{"formula": "HfTi2VO8", "sg": "P-1", "xc": "PBEsol", "formation energy [eV atom⁻¹]": -3.03}
{"formula": "CoNiGeSi", "sg": "Pmc2_1", "case": "(010) face, 11.5 Å film", "xc": "LDA", "mean NN distance [angstrom]": 2.240, "z_max − z_min of the slab's atomic positions [angstrom]": 10.31, "minimum distance between any two atoms [angstrom]": 2.176}
{"formula": "PbCdTe2", "sg": "R-3m", "case": "(11-20) surface, 4.5 Å film", "xc": "PBE", "mean NN distance [angstrom]": 2.860, "z_max − z_min of the slab's atomic positions [angstrom]": 2.484, "minimum distance between any two atoms [angstrom]": 2.811}
{"formula": "alpha-cristobalite silica", "case": "(001) face, 7.1 Å film", "xc": "PBE", "mean NN distance [angstrom]": 1.599, "z_max − z_min of the slab's atomic positions [angstrom]": 6.314, "minimum distance between any two atoms [angstrom]": 1.533}